DFT results

With SevenNet-l3i5 (machine-learned potential), we obtain for Zn substituting for Ga (site 2 of 4) in Ga2AlSb3 (space group P1) (1 in 8) an energy of substitution of 0.02 eV. Calculations on Sn substituting for In (next to 1 As and 3 Sb) in In2AlAsSb2 (space group P3m1) (1 in 8) with PET-OMat-S (machine-learned potential) yield an energy of substitution of 0.33 eV.